Calculated properties

| compound | system | functional | remark | vertical level above valence band of InAs (charge +1 to 0) [eV] | relaxation energy after the vertical transition (charge +1 to 0) [eV] | vertical level above valence band of InAs (charge 0 to +1) [eV] | relaxation energy after the vertical transition (charge 0 to +1) [eV] | mass-weighted displacement ΔQ between the charge states (+1/0) [amu^½ Å] |
|---|---|---|---|---|---|---|---|---|
| an As vacancy near the interface of Al2O3 on In-terminated InAs(001) | 5.1 Å into the InAs from interface 1, the upper cation-terminated (001) face of InAs against Al2O3, at a site bonded to 4 In | HSE06 | one site in one model; one charge is only metastable; this method missed its lab check | 1.10 | 0.35 | 0.31 | 0.44 | 8.9 |